| Crystal | Symmetry | Case | Method | Formation energy E_f [eV] |
|---|---|---|---|---|
| LaMnNP | P4/nmm | neutral La vacancy, 32-atom cell, from the pure elements | SevenNet-l3i5 (machine-learned potential) | 1.85 |
| Pd4Si3Y2Zn | P-4m2 | Vac_Si^{×} center (5-fold site), relative to the pure elements, supercell of 30 atoms | PET-OMat-S (machine-learned potential) | 1.45 |